Crystal  Theory  Remark  Result
amorphous SbTeSeS (atomic ratio Sb:Te:Se:S = 24:16:39:21)  r2SCAN+rVV10  -  mean coordination 2.355; formation energy -0.074 eV/atom
S₇₁Sb₁₈Si₁₁ glass  a learned potential  the network and its density may be an artifact of the potential  mean coordination 2.406
amorphous Sb34Se66  r2SCAN+rVV10  -  mean coordination 2.405; mean bond length 2.593 Å
amorphous SbSe (atomic ratio Sb:Se = 18:82)  r2SCAN+rVV10  -  mean coordination 2.210; formation energy -0.025 eV/atom
amorphous AsSbSe (atomic ratio As:Sb:Se = 14:16:70)  r2SCAN+rVV10  -  mean coordination 2.320
amorphous SbSe (atomic ratio Sb:Se = 36:64)  r2SCAN+rVV10  -  mean coordination 2.435
amorphous SbTeSe (atomic ratio Sb:Te:Se = 16:13.4:70.6)  a learned potential  the network and its density may be an artifact of the potential  mean coordination 2.217
amorphous Sb37Se63  r2SCAN+rVV10  -  mean coordination 2.475